Simulation summary

Within rev-vdW-DF2, the decomposition of adsorbed Rh(acac)(CO)2 to adsorbed Rh(CO)2 and adsorbed acetylacetonate on the (100) surface of rhodium (acac: acetylacetonate) is found to have a Rh-O bond length in the transition state (breaking bond) of 2.65 angstrom, a magnitude of the imaginary frequency at the transition state in the rigid-slab approximation of 29 1/cm, a net adsorbate charge at the transition state from Bader analysis of -0.81 e and a ZPVE correction to the forward barrier height of -0.03 eV.